orthorhombic K₂BrClF₈ [Immm, No. 71] by r2SCAN -> formation energy -1.62 eV per atom
tetragonal Na₄SnSe₄ [P4̄2₁c, No. 114] by r²SCAN+rVV10 -> formation energy -1.08 eV per atom
orthorhombic Y₃CuGa₂ [Pnma, No. 62] by r2SCAN -> formation energy -0.56 eV per atom
monoclinic CeHoEr₂N₄ [P2/m, No. 10] by r2SCAN -> formation energy -1.95 eV per atom